clean (110) surface of tungsten, surface W atom (bonded to 10 W, and to W and Cl of the adsorbate; 0.1 Å above the adsorbate-free surface's top heavy atom; one of 4 alike) beside the adsorbed product of the step WCl4* → WCl3* + Cl* (earlier: WCl5 dissociates at its bond to Cl), 0.88 nm⁻² coverage by r²SCAN ΔSCF on r²SCAN+rVV10 geometries (remark: its lab check passed, but had no case like this; the product may have lower forms) -> BE(W 4f7/2) relative to the Fermi edge with single-line experimental calibration 31.20 eV, ΔBE(W 4f7/2) vs. the substrate peak -0.20 eV, W 4f7/2 CLS in the initial-state approximation, relative to the substrate peak -0.08 eV, W 4f7/2 XPS shift due to final-state effects, measured from the substrate's own peak -0.12 eV
amorphous Al2O3 MIM capacitor with W(110) electrodes, W atom (bonded to 1 O at 2.23 Å, 8 W at 2.67 to 3.27 Å and 2 Al at 3.00 to 3.13 Å; in the electrode's outer plane) in a stack by PBEsol ΔSCF on r²SCAN geometries (remark: atoms' shifts narrowly missed their lab check; one small model of the interface; the stack has a lower, rebuilt form) -> W 4f7/2 CEBE (zero at E_F, scale calibrated to one measured line) 31.23 eV, W 4f chemical shift from the mean binding energy in the electrode interior 0.08 eV, ΔE_B(W 4f, initial state) relative to the electrode interior mean 0.21 eV, screening part of the W 4f XPS chemical shift, measured from the mean peak position inside the electrode -0.13 eV
hydroxylated α-Al2O3(0001) (15.3 bridging OH/nm²), W atom (in Cl3HOW; bonded to O and 3 Cl, and to 3 O of the surface) of the adsorbed product of the step O-WCl4* + H2O → O-WCl3(OH)* + HCl (earlier: WCl5 binds at O-H and loses Cl as HCl), 0.73 nm⁻² coverage by r²SCAN ΔSCF on r²SCAN+rVV10 geometries (remark: its lab check passed, but had no case like this; its calibration, in a metal, may not carry over; the product may have lower forms; about the mean of a spin-split line; less sure for a transition metal in a compound) -> BE(W 4f7/2) relative to E_vac of the surface prior to adsorption (single-line experimental calibration) 38.81 eV
hydroxylated wurtzite-phase ZnO(10-10) carrying 3.0 terminal and 3.0 bridging OH with 3.0 co-adsorbed H2O per nm², W atom (in F5W; bonded to 5 F, and to O of the surface) of the adsorbed product of the step O-H* + WF6 → O-WF5* + HF, 0.75 nm⁻² coverage by HSE06 ΔSCF on r²SCAN+rVV10 geometries (remark: its lab check passed, but had no case like this; its calibration, in a metal, may not carry over; the product may have lower forms; less sure, as electrons probably drifted into a level that the hole pulls down; functionals disagree widely; less sure for a transition metal in a compound) -> BE(W 4f7/2) relative to E_vac of the surface prior to adsorption (single-line experimental calibration) 42.71 eV
clean C54-TiSi2(001), W atom (in Cl4W; bonded to 4 Cl, and to 2 Si and 2 Ti of the surface) of reacted WCl5 (split into Cl4W (on Si and Ti) and Cl (on Ti)), 0.64 nm⁻² coverage by RPBE ΔSCF on r²SCAN+rVV10 geometries (remark: its lab check passed, but had no case like this; the thin slab distorts; the surface is metastable, as it has a lower form; its calibration, in a metal, may not carry over; other products may be lower; about the mean of a spin-split line; less sure for a transition metal in a compound) -> BE(W 4f7/2) relative to the Fermi edge with single-line experimental calibration 31.64 eV
AlN(10-10), with one OH on each top Al and one H on each top N, W atom (bonded to 6 F, and to O of the surface) of intact adsorbed WF6, coverage 1.08 per nm² by HSE06 ΔSCF on r²SCAN+rVV10 geometries (remark: its lab check passed, but had no case like this; the surface is metastable, as it has a lower form; partly dissociated, with a bond stretched by over 18%; its calibration, in a metal, may not carry over; at best metastable, as a reacted form is lower; a bond of the surface opens; less sure, as electrons probably drifted into a level that the hole pulls down; functionals disagree widely; less sure for a transition metal in a compound) -> BE(W 4f7/2) relative to E_vac of the surface prior to adsorption (single-line experimental calibration) 42.84 eV
bixbyite (Ia-3) In2O3 with a hydroxylated (111) face carrying bridging OH at an areal density of 3.4 nm⁻², W atom (in F5W; bonded to 5 F, and to O of the surface) of the adsorbed product of the step O-H* + WF6 → O-WF5* + HF, 0.56 nm⁻² coverage by r²SCAN ΔSCF on r²SCAN+rVV10 geometries (remark: its lab check passed, but had no case like this; its calibration, in a metal, may not carry over; the product may have lower forms; less sure, as electrons probably drifted into a level that the hole pulls down; functionals disagree widely; less sure for a transition metal in a compound) -> BE(W 4f7/2) relative to E_vac of the surface prior to adsorption (single-line experimental calibration) 41.17 eV
bare NiAl(110), W atom (bonded to 6 Cl, and to 2 Ni and 2 Al of the surface) of intact adsorbed WCl6, coverage 1.08 per nm² by r²SCAN ΔSCF on r²SCAN+rVV10 geometries (remark: its lab check passed, but had no case like this; partly dissociated, with a bond stretched by over 18%; may be in another magnetic state; its calibration, in a metal, may not carry over; at best metastable, as a reacted form is lower; less sure for a transition metal in a compound) -> BE(W 4f7/2) relative to the Fermi edge with single-line experimental calibration 32.43 eV